crystal & case & method & remark & result \\
\hline
amorphous-phase InGaZnO$_{4}$ & Zn atom (bonded to 4 O; 2.55 Å from the defect) at an O vacancy (charge +2; the missing O was bonded to 2 In and 2 Zn; nearest metals Zn at 2.2 Å, In at 2.3 Å, In at 2.4 Å, Zn at 2.5 Å and Zn at 3.4 Å) & r²SCAN & not checked against measurements; a learned potential made the glass; without the cell's charged background, about 0.2 eV higher per unit of positive charge; with the core hole its sign may differ & initial-state Zn 1s binding-energy shift (relative to its element's mean in the defect-free film) 0.29 eV; initial-state Zn 1s binding-energy shift (relative to the same atom without the defect) 0.29 eV \\
cleavage of the MgCl–F bond in gas-phase MgFCl & - & B2GP-PLYP-D3(BJ)//ωB97X-D3(BJ) & not checked against measurements & bond dissociation energy at 0 K 5.91 eV \\
surface reaction CH$_{3}$CH$_{2}$OH(ads) + F(ads) → CH$_{3}$CH$_{2}$O(ads) + HF(ads) on Ir(111) bearing 11.6 preadsorbed F per nm² & supercell area of 1.03 nm² & rev-vdW-DF2 & this method missed its lab check on clean surfaces' barriers; only an estimate, as no saddle converged & activation barrier from the separately adsorbed reactants 0.35 eV; energy of the transition state less that on the clean surface, both relative to the gas -1.06 eV \\
TaCl$_{5}$ adsorbed on bare bixbyite-structured Y$_{2}$O$_{3}$(111) & intact molecule, surface coverage 0.52 nm^-2 & r2SCAN+rVV10 & - & deformation energy of the surface 1.67 eV; deformation energy of the adsorbate 1.94 eV; interaction energy of the deformed adsorbate and surface -7.76 eV; nonlocal dispersion term of the adsorption energy -0.56 eV; zero-point energy change on adsorption 0.01 eV; highest harmonic wavenumber of the adsorbate 395 cm-1 \\
cleavage of the BCl(O$_{2}$CH)–Cl bond in gas-phase BCl$_{2}$(O$_{2}$CH) & - & r2SCAN-D4//ωB97X-D3(BJ) & not checked against measurements & bond dissociation energy at 0 K 4.28 eV \\
monoclinic HfO$_{2}$($\bar{1}$11) hydroxylated to 2.3 bridged and 2.3 terminal OH groups/nm² & surface Hf atom (bonded to 6 O, and to O of the adsorbate; 1.9 Å below the adsorbate-free surface's top heavy atom; one of 2 alike) beside the adsorbed product of the step Mo(CO)6 → Mo(CO)5* + CO, at a coverage of 0.76/nm² & r2SCAN ΔSCF on r2SCAN+rVV10 geometries & its lab check passed, but had no case like this; its calibration, in a metal, may not carry over; the product may have lower forms; less sure for a transition metal in a compound & core-level Hf 4f7/2 binding energy (from the vacuum level of the adsorbate-free surface, calibrated to one measured line) 21.50 eV \\
Si–C bond-breaking reaction of Si(CH$_{2}$SiH$_{3}$)$_{2}$(OH)-CH$_{2}$SiH$_{3}$ (a cluster modeling SiC or SiCO) with F⁻ in water & 3 additional explicit H₂O, etchant at 1 mol L⁻¹, associative reaction path & ωB97M-V/SMD//B3LYP-D4 & this method missed its lab check & gas-phase electronic part of the Gibbs energy barrier at 25 °C -33.4 kJ/mol; continuum solvation part of the Gibbs energy barrier at 25 °C 111.7 kJ/mol; zero-point part of the Gibbs energy barrier at 25 °C 6.4 kJ/mol; thermal enthalpy part of the Gibbs energy barrier at 25 °C -3.1 kJ/mol; entropic (-TΔS) part of the Gibbs energy barrier at 25 °C 63.7 kJ/mol \\
surface reaction CH$_{3}$NH$_{2}$_ads → CH$_{3}$_ads + NH$_{2}$_ads on tetragonal WSi$_{2}$(112), Si termination & - & r2SCAN+rVV10//rev-vdW-DF2 & not checked against measurements & reaction energy (each species adsorbed separately) -1.39 eV \\
the gas-phase reaction Se(OEt)2 → SeH(OEt) + MeCHO & - & transition-state theory on ωB97M(2)//PBE0-D3(BJ) & not checked against measurements & log10 of the high-pressure rate constant in s⁻¹ (200 °C) -8.5; log10 of the high-pressure rate constant in s⁻¹ (300 °C) -4.7; log10 of the high-pressure rate constant in s⁻¹ (400 °C) -2.0 \\
(001)Si/Si$_{3}$N$_{4}$ structure & N atom (bonded to 3 Si at 1.74 to 1.76 Å; 5.9 Å from the defect's centre; 0.8 Å into the amorphous Si3N4 from the interface) at a Si vacancy with added 2 H (charge -1; spin moment 1 μB; 4.3 Å into the Si from the interface) in a stack & r2SCAN ΔSCF on HSE06 geometries & atoms' shifts narrowly missed their lab check; one small model of the interface; the mean of any spin-split line & core-level N 1s binding-energy shift (relative to the mean line inside the amorphous Si3N4 without the defect) -0.51 eV \\
one Cs atom on free-standing pristine monolayer 1H-WSe2 & - & rev-vdW-DF2 on r2SCAN+rVV10 geometries & the same calculation in r2SCAN+rVV10 missed its lab check & binding energy (at its deepest site, against the free atom, positive if bound) 1.12 eV; energy relative to the free atom (at the transition state for passing through) 9.98 eV \\
the gas-phase dissociative electron attachment e⁻ + SiMeF → SiF⁻ + CH3 & - & r2SCAN-D4//ωB97X-D3(BJ) & not checked against measurements & thermochemical threshold energy at 0 K 1.97 eV \\